tetragonal YAlO2S [P4mm] by r2SCAN + SOC -> valence spin splitting 0.00 meV, conduction spin splitting 0.00 meV